At the r2SCAN level, Rb4GeSiO6 [Cm] shows a distance between the nearest silicon and oxygen atoms of 1.60 Å, a distance between the nearest germanium and oxygen atoms of 1.71 Å and a distance between the nearest rubidium and oxygen atoms of 2.78 Å.
According to r²SCAN+U, BiMnVO5 [No. 2] has a Bader volume averaged over Bi sites of 19.4 Å3, a Bader volume averaged over Mn sites of 10.0 Å3, a Bader volume averaged over V sites of 7.6 Å3 and a Bader volume averaged over O sites of 14.6 Å3.
According to r²SCAN+U, Tl2SrFe3F12 [No. 12] has a volume per atom of 16 Å³ per atom.
According to r²SCAN+rVV10, Bi2OS2 [No. 12] has a b-axis hole mass m_h,b of 1.8 mₑ, a hole effective mass at 5° from the a axis of 2.5 mₑ and an effective mass of holes at 5° to the ab-plane normal of 2.7 mₑ.
According to r2SCAN, LaPdGa [No. 62] has a rigidity modulus of 22.7 GPa, a tensile modulus of 62.5 GPa, a negative ratio of transverse to axial strain of 0.38, a density ρ of 8.03 g cm⁻³, an inverse volume compressibility of 83.3 GPa and a universal anisotropy of 0.84.
According to r²SCAN + spin-orbit coupling, Tl2HfSb2O6 [C2/m] has a r²SCAN bandgap including SOC of 0.93 eV.
At the r2SCAN level, NiIrCu2 [No. 99] shows a net spin moment of 0.4 μB per atom.
According to r2SCAN, Y3RhIn2Al3 [No. 189] has an enthalpy of formation of -0.7 eV/atom.